Calculations on Yb3SnO (Pm-3m) (in the Sr3SnO lattice) with SevenNet-l3i5 (machine-learned potential) yield a bulk modulus of 14 GPa.